At the r2SCAN+rVV10 with HSE06 band edges + a hydrogenic model with r2SCAN's band mass level, As on Te's site in α-GeTe in R3m (remark: spin-orbit coupling matters here, and is left out; this method missed its lab check) shows a (0/−) charge transition level above the VBM of 0.00 eV and a (0/−) charge transition level below the CBM of 0.72 eV.
At the r2SCAN+rVV10 level, Br_S defect in a free-standing 2H-MoS2 monolayer (remark: such values missed their lab check) shows a (+/0) charge transition level above the VBM of 1.12 eV, a (+/0) charge transition level below the CBM of 0.64 eV, a (+1/0) charge transition level relative to the vacuum level of -5.04 eV, a (0/−) charge transition level above the VBM of 1.99 eV, a (0/−) charge transition level below the CBM of -0.23 eV and a (0/-1) charge transition level relative to the vacuum level of -4.17 eV.